crystal; symmetry; theory; result
monoclinic PdMg₁₁Ba; C2/m, monoclinic; r2SCAN; "average Bader volume of Ba 30.5 Å^3; average Bader volume of Mg 18.0 Å^3; average Bader volume of Pd 66.2 Å^3"
orthorhombic RuNbSi; Pnma, orthorhombic; r2SCAN; "average Bader volume of Nb 13.7 Å^3; average Bader volume of Ru 17.4 Å^3; average Bader volume of Si 13.1 Å^3"
orthorhombic Zn₃La₂Ge₄; Cmce, orthorhombic; r2SCAN; "average Bader volume of La 22.0 Å^3; average Bader volume of Zn 15.5 Å^3; average Bader volume of Ge 23.2 Å^3"
Ca3Fe4Ge4; I-43m; r2SCAN; "average Bader volume of Ca 14.5 Å^3; average Bader volume of Fe 14.1 Å^3; average Bader volume of Ge 27.2 Å^3"
tetragonal Y₆C₂Bi₃; I4/mmm, tetragonal; r²SCAN+rVV10; "average Bader volume of Y 17.0 Å^3; average Bader volume of C 21.0 Å^3; average Bader volume of Bi 47.9 Å^3"
monoclinic ULi₃Te₄; P2/c, monoclinic; r²SCAN+rVV10; "average Bader volume of Li 4.2 Å^3; average Bader volume of U 21.7 Å^3; average Bader volume of Te 45.7 Å^3"
trigonal ordered Zr₀.₂₅Ti₀.₇₅Zn₂; P3m1, trigonal; r2SCAN; "average Bader volume of Zr 16.0 Å^3; average Bader volume of Ti 13.1 Å^3; average Bader volume of Zn 15.9 Å^3"
hexagonal InNbTi; P6₃/mmc, hexagonal; r2SCAN; "average Bader volume of Ti 12.2 Å^3; average Bader volume of Nb 19.7 Å^3; average Bader volume of In 23.5 Å^3"
cubic Ni₂₁Ti₂B₆; Fm3̄m, cubic; r2SCAN; "average Bader volume of Ti 9.3 Å^3; average Bader volume of Ni 10.4 Å^3; average Bader volume of B 7.1 Å^3"
AcCuSb2; P4/nmm; r²SCAN+rVV10; "average Bader volume of Ac 26.0 Å^3; average Bader volume of Cu 15.4 Å^3; average Bader volume of Sb 32.5 Å^3"
orthorhombic Sn₃MgCl₈; C222, orthorhombic; r²SCAN+rVV10; "average Bader volume of Mg 5.6 Å^3; average Bader volume of Sn 22.4 Å^3; average Bader volume of Cl 33.9 Å^3"
rhombohedral Ir₂CaSr₇O₁₂; R32, rhombohedral; r2SCAN; "average Bader volume of Sr 16.4 Å^3; average Bader volume of Ca 12.0 Å^3; average Bader volume of Ir 11.9 Å^3; average Bader volume of O 14.1 Å^3"